First-principles data

r2SCAN+rVV10 run on TaTiS2Te2 in C2/m, No. 12 finished: N(E) within ~0.2 eV of EF = 0.528 states/eV per atom
PW91 run on W2Ta (001) in Fmmm, No. 69, d_slab = 6.8 Å finished: N(E) within ~0.2 eV of EF = 0.919 states/eV per atom